Calculated properties

HSE06-D3(BJ)//r2SCAN+rVV10 run on fluorine-passivated Ge(100)-2×1 surface with one fluorine atom on each dimer atom, etch step (*Ge)GeF3 + H2O(g) → *GeH + GeF3(OH)(g) (H2O breaking the last Ge-Ge back bond; once the site has reacted with 2 F2), simulation box with 1.28 nm² in-plane area (remark: not checked against measurements; may include the relief of strain in an etched pit; other bonds change too) finished: overall reaction energy (isolated reactants to isolated products) = 0.43 eV, energy of reaction from infinitely separated reactants to surface-bound products prior to desorption = -0.15 eV, desorption energy E_des of the volatile product = 0.58 eV
RPBE//r2SCAN+rVV10 run on GaN(0001) (0.75 ML NH2 + 0.25 ML NH3, occupying all Ga top sites), etch step *Ga + *NH2 + HI(g) → *Ga-I + NH3(g) (HI turning NH2 into NH3), periodic surface cell, 1.05 nm² in area (remark: not checked against measurements; the polar slab has an unscreened field) finished: energy of reaction at the most favorable site found, from isolated reactants to desorbed products = -0.74 eV, energy change from the separated reactants to the products as adsorbed, desorption not included = -0.34 eV
RPBE//rev-vdW-DF2 run on dissociation of adsorbed CF into C and F adatoms on Ru(0001) with 3.9 preadsorbed O atoms per nm², slab area 1.02 × 10⁻¹⁴ cm² per cell (remark: not checked against measurements) finished: reaction energy for separately adsorbed reactants and products = 0.00 eV
optB88-vdW//rev-vdW-DF2 run on reaction Al(C2H5)2(EtCp)* → Al(C2H5)2* + (EtCp)* on Al-terminated NiAl(100) (remark: this method puts whole depositions too far uphill; an adsorbate's ring lies on the surface, and has nearly left its metal) finished: reaction energy for separately adsorbed reactants and products = -0.67 eV
RPBE//rev-vdW-DF2 run on SiHCl3* → SiHCl2* + Cl* step on a NiSi(111) slab with Ni/Si termination and 1.9 acac per nm² already adsorbed, 1.54 nm² cell, acac: acetylacetonate (remark: not checked against measurements) finished: reaction energy for separately adsorbed reactants and products = -0.85 eV
HSE06-D3(BJ)//r2SCAN+rVV10 run on clean InAs(110) surface, etch step (*As)(*AsH)(*F)InF2 → the surface without it + InF3(g) (InF3 leaving; once the site has reacted with 3 HF), periodic surface cell, 1.57 nm² in area (remark: not checked against measurements; it's only for a move to another site) finished: E_rxn to the adsorbed product state = 0.19 eV
r2SCAN+rVV10//rev-vdW-DF2 run on SiHC(CH3)(NCH3)2* dissociation to SiC(CH3)(NCH3)2* + H* at the (0001) surface of cobalt (remark: not checked against measurements; its magnetic state may differ from rev-vdW-DF2's) finished: reaction energy for separately adsorbed reactants and products = -0.92 eV
r2SCAN+rVV10 run on hydrogenated a-Si containing 10 atomic percent hydrogen (represented by H12Si108), reaction Si-Si + HCl → Si-Cl + H-Si of one molecule with one Si-Si bond, one bond chosen as typical (2.29 Å), attacked Si coordinated by 1 H and 3 Si, leaving Si by 4 Si, angles to the bond 103°, 113°, 123° (remark: this method missed its lab check on reaction energies; a learned potential made the glass; other bonds change too; some cells of the glass have a lower form; the attacked bond doesn't fully break) finished: Δ_rE relative to the infinitely separated molecule and glass, negative if exoergic = 0.71 eV
RPBE//rev-vdW-DF2 run on the reaction Al(CH3)2* + ZrI4* → Al(CH3)2I* + ZrI3* on Al-terminated D023-ZrAl3(110) (remark: this method puts whole depositions too far uphill) finished: reaction energy for separately adsorbed reactants and products = 0.20 eV
r2SCAN+rVV10//rev-vdW-DF2 run on the reaction SiI3N(CH3)2* → SiI2N(CH3)2* + I* on Si/Ti-terminated Ti5Si3(0001) (remark: not checked against measurements; run without spin, with rev-vdW-DF2's change with spin added; the program warned about an electronic state) finished: reaction energy for separately adsorbed reactants and products = -4.07 eV
r2SCAN+rVV10//rev-vdW-DF2 run on dissociation of adsorbed CH2N into adsorbed HCN and H on the Co/Si-terminated CoSi2(110) surface (remark: not checked against measurements) finished: reaction energy for separately adsorbed reactants and products = 0.16 eV
rev-vdW-DF2//r2SCAN+rVV10 run on bare rutile SnO2(110), etch step *OH + *OH → *O + H2O(g) (H2O forming from OH and a neighbouring OH; once the site has reacted with 2 HF), 1.29 nm² cell (remark: not checked against measurements; other bonds change too; sensitive to the slab's thickness; the initial surface may have a lower form) finished: reaction energy (to the separated products, at the best site found) = 1.96 eV
optB88-vdW//rev-vdW-DF2 run on formation of cyclo[CCCHCHCH]* and CO* from cyclo[C(CO)CCHCHCH]* on the Pt(111) facet (remark: not checked against measurements) finished: reaction energy for separately adsorbed reactants and products = 0.08 eV
r2SCAN+rVV10//rev-vdW-DF2 run on reaction SiH3CH3* → CH3* + SiH3* on Co/Si-terminated CoSi(100) precovered with 1.9 (EtCp) per nm², slab area 1.56 × 10⁻¹⁴ cm² per cell (remark: not checked against measurements; it may split as it lands; the slab's lower magnetic state isn't used) finished: reaction energy for separately adsorbed reactants and products = -0.25 eV
rev-vdW-DF2 run on surface step Al(N(CH3)2)3* + CuI* → Al(N(CH3)2)3I* + Cu* at θ-CuAl2 (101), Al/Cu termination (remark: this method puts whole depositions too far uphill) finished: reaction energy for separately adsorbed reactants and products = 0.28 eV
optB88-vdW//rev-vdW-DF2 run on reaction Mo((CH3)3CN)2(NH)* → Mo((CH3)3CNH)((CH3)3CN)N* on Mo/N-terminated β-Mo2N(001) (remark: this method puts whole depositions too far uphill) finished: reaction energy for separately adsorbed reactants and products = 0.12 eV
rev-vdW-DF2 on r2SCAN+rVV10 geometries run on amorphous GeS2 network, reaction Ge-S + H2S → Ge-SH + H-S of one molecule with one Ge-S bond, scission of a representative 2.22 Å bond, with 4 S around the attacked germanium and 2 Ge subtending 106° at the leaving sulfur (remark: the same calculation in r2SCAN+rVV10 missed its lab check on reaction energies; a learned potential made the glass) finished: Δ_rE relative to the infinitely separated molecule and glass, negative if exoergic = 0.14 eV
RPBE//rev-vdW-DF2 run on the reaction Ru(CH3CH(CH2)CH3)F4* + H* → RuF4* + CH3CH(CH3)CH3* on Al/Ru-terminated RuAl(110) (remark: this method puts whole depositions too far uphill) finished: reaction energy for separately adsorbed reactants and products = -0.39 eV
HSE06-D3(BJ)//r2SCAN+rVV10 run on H-terminated Si0.5Ge0.5(100)-(2×1) with one H per dimer atom, etch step (*Ge)(*Si)(*SiH)GeH + H2O2(g) → (*Ge)(*SiH)GeH(OH) + *Si(OH) (H2O2 breaking the Ge-Si back bond), reacting Ge with initial Ge–H 1.54 Å, Ge–Si 2.40 and 2.46 Å and Ge–Ge 2.44 Å, 2.40 Å bond cleaved, 1.22 nm² supercell (remark: not checked against measurements; one random arrangement of the alloy) finished: product energy relative to the separated reactants = -3.37 eV
optB88-vdW//rev-vdW-DF2 run on CH2C(O)CHCO* dissociation to CHC(O)CHCO* + H* at the (100) surface of rhodium (remark: not checked against measurements) finished: reaction energy for separately adsorbed reactants and products = 0.45 eV
rev-vdW-DF2 run on the reaction AlH(CH3)2* → Al(CH3)2* + H* on Al-terminated Al3Ti(110) precovered with 8.6 CH3 per nm², 1.4 nm² cell (remark: this method puts whole depositions too far uphill; an adsorbed state may be short-lived; the layer rearranges into a lower form than its reference; the surface itself rearranges; the layer has a lower arrangement that the search missed; the layer is metastable) finished: reaction energy for separately adsorbed reactants and products = 1.56 eV
optB88-vdW//rev-vdW-DF2 run on MoF6* + SiCl3* → MoF5* + SiCl3F* on Mo/Si-terminated t-MoSi2(110) (remark: this method puts whole depositions too far uphill) finished: reaction energy for separately adsorbed reactants and products = -2.07 eV
r2SCAN+rVV10//rev-vdW-DF2 run on the reaction cyclo[CH(O)CHCHCHCHCH]* + O* → cyclo[CCHCHCH(O)CHCH]* + OH* on Ir(100) (remark: not checked against measurements) finished: reaction energy for separately adsorbed reactants and products = -0.20 eV
rev-vdW-DF2 run on elementary step SiH3Cl(ads) → SiH3(ads) + Cl(ads) on CH2CHCH2-precovered (2.9 nm⁻²) δ-Ni2Si(100) with Ni termination, indexed in the b < a < c setting, slab area 1.05 × 10⁻¹⁴ cm² per cell (remark: not checked against measurements; the layer rearranges into a higher form than its reference, and a lower one may exist) finished: reaction energy for separately adsorbed reactants and products = -0.28 eV